Computed values

formula, space group, system, theory, N(E) within ~0.2 eV of E_F [states/eV per atom]
orthorhombic Zr₂GaSb, "Amm2, orthorhombic", "(010) surface plane, 7.7 Å film", DFT (PBEsol), 0.934